Simulation summary

Task: estimate the r2SCAN+U result for Cu2CoO4 (space group Fd-3m, cubic).
Answer: volume 10.0 Å³/atom